Calculations on Ca$_2$Ir$_3$Ga [R$\bar{3}$m] with DFT-r2SCAN yield a volume of 17.8 Å³ per atom.